DFT results

When interstitial oxygen near the SiO2-on-Si0.75Ge0.25(001) interface, Si0.75Ge0.25 strained to Si (0.1 Å into the Si0.75Ge0.25 from interface 1, bonded to 2 Si at charge 0, bonded to 2 Si at charge -2) is calculated with HSE (remark: one site in one model; one charge is only metastable; its rebonding leaves an atom further out short of a bond; this method missed its lab check), the transition level above valence band of amorphous SiO2 (0/-2) is 5.87 eV and the transition level below conduction band of amorphous SiO2 (0/-2) is 1.60 eV.